formula & space group & method & remark & electron band mass [mₑ] \\
\hline
Sn2PbSiO8 & C2/m & mTASK & - & 0.25 \\
monoclinic Ca2 Hf1 O6 Sn1 & C2/m, No. 12 & DFT-PBEsol & - & 0.53 \\
orthorhombic Cs2 Na2 Te4 Ti1 & C222, No. 21 & TM & doubtful & 4.91 \\
rhombohedral Cs2 H9 Mg3 Rb1 & R$\bar{3}$m, No. 166 & DFT-PBEsol & - & 0.37 \\
Tl2ZrCl4I2 & C2/m & DFT-PBEsol & - & 1.51 \\
BaPb2SnTe4 & P2/m & DFT-PBEsol & doubtful & 0.12 \\
monoclinic As3 H4 Sb1 Sr4 & Cm, No. 8 & hybrid DFT (HSE06) & - & 0.44 \\
monoclinic Ag2 Cd1 Ge1 S2 Te2 & C2, No. 5 & DFT (LDA) & doubtful: the gap is so narrow that the bands may be inverted & 0.08 \\
tetragonal Al2 Ca1 S4 & I422, No. 97 & DFT-PBEsol & - & 0.48 \\
monoclinic Ge1 Pb3 S1 Se3 & Cm, No. 8 & GLLB-SC & - & 0.21 \\
NaCsTe & F-43m & AK13 & - & 1.05 \\
tetragonal Li1 Mg2 N1 S1 & P4/mmm, No. 123 & DFT (r2SCAN) & - & 0.23 \\
monoclinic Ac2 La1 Na3 Te6 & C2/m, No. 12 & r2SCAN+D3(BJ) & doubtful & 0.46 \\
orthorhombic As1 Cs1 Mg2 Na1 Sb1 & Imm2, No. 44 & PBEsol+D3(BJ) & - & 0.13 \\
Ag2AlGaS2Te2 & P1 & rev-vdW-DF2 & - & 0.11 \\
tetragonal Mg1 P4 Si2 Zn1 & I$\bar{4}$, No. 82 & DFT (r2SCAN) & - & 0.33 \\
orthorhombic As2 Ba3 Cs4 Sb2 Sr1 & Fmm2, No. 42 & DFT-PBEsol & - & 0.25 \\
monoclinic ordered InP$_{0.4}$As$_{0.6}$ & Cm, No. 8 & DFT (r2SCAN) & - & 0.03 \\
trigonal Cd5 Mg1 Se3 Te3 & P3m1, No. 156 & hybrid DFT (HSE06) & - & 0.12 \\
monoclinic As1 Ba2 Br2 Sb1 Sr2 & P2/m, No. 10 & hybrid DFT (HSE06) & doubtful & 0.43 \\
CsCuC2 & P4/mmm & SCAN & - & 0.44 \\
Sc4In3N7 & R-3m & DFT (r2SCAN) & - & 0.44 \\
tetragonal F4 H2 K2 Mg1 Zn1 & I4/mmm, No. 139 & DFT (r2SCAN) & - & 0.69 \\
orthorhombic As2 Mg1 & Pna2$_{1}$, No. 33 & DFT (LDA) & - & 0.47 \\